Simulation summary

| Formula | Symmetry | System | Theory | Remark | Result |
|---|---|---|---|---|---|
| Mo6PtAl | Pm-3 | - | vdW-DF2 | doubtful | D(E) averaged from about 0.2 eV below to about 0.2 eV above E$_{F}$ 0.666 states/eV per atom |
| rhombohedral AlGaSb$_{2}$ | R3m | +0.5% (0001) biaxial strain | PET-MAD-S 1.6 (machine-learned potential) | - | softest optical mode frequency at q = 0 (negative if unstable) 45.34 cm⁻¹ |
| rhombohedral GaBP$_{2}$ | R3m | +1% uniaxial strain parallel to [0001] | DFT (PBEsol) | without LO-TO splitting | highest Γ-point phonon frequency 710 cm⁻¹ |
| orthorhombic CoRhRu$_{2}$ | Pmm2 | +3% (001) biaxial strain | DFT (PBEsol) | - | d$_{max}$ from Co to its first coordination shell 2.745 Å; strain perpendicular to the (001) plane -1.935 % |
| cubic Mo$_{2}$RuNb | Fm$\bar{3}$m | - | PET-OMat-S (machine-learned potential) | - | V/N 15.9 Å^3/atom |
| monoclinic Rb$_{2}$N$_{2}$O$_{3}$Se$_{2}$S | Pm | +0.8% (001) biaxial strain | HSE06@PBE | - | calculated lowest direct bandgap 2.139 eV |
| 1T-TaS2 | P-3m1 | - | DFT-LDA | - | softest optical mode frequency at q = 0 (negative if unstable) 231.6 cm⁻¹ |
| monoclinic Al$_{2}$Ga$_{2}$YN$_{5}$ | Cm | - | PET-OMAD-S+D3(BJ) (machine-learned potential) | - | B$_{0}$ 207 GPa |
| monoclinic GaInO$_{3}$ | C2/m | at 5 gigapascals | DFT-LDA | - | electron effective mass m* 0.20 m_e |
| TaTe$_{2}$ | - | nanosheet | DFT-LDA | - | D(E) averaged from about 0.2 eV below to about 0.2 eV above E$_{F}$ 1.038 states/eV per atom |
| orthorhombic Ti$_{4}$CN$_{3}$ | Cmmm | -0.5% (100) biaxial strain | AM05 | - | calculated band-gap energy 0.00 eV |
| trigonal NbMo$_{2}$N$_{3}$ | P$\bar{3}$m1 | - | DFT (PBEsol) | - | V/N 10.1 Å^3/atom |